When a defect pair of As at a substitutional site and the Si self-interstitial in diamond cubic elemental silicon in Fd3̄m, No. 227 (most stable geometry for each charge state) is calculated with DD-r2SCAN (remark: the pair may not be bound), the lowest principal value of the defect elastic dipole, q = +3, Fermi energy at the valence-band maximum (expansion positive) is 8.7 eV, the intermediate principal value of the elastic dipole tensor (positive = expansive) for charge state +3, Fermi level at the VBM is 9.7 eV and the elastic dipole tensor, max. principal value (q = +3, EF at VBM, > 0 for expansion) is 10.4 eV.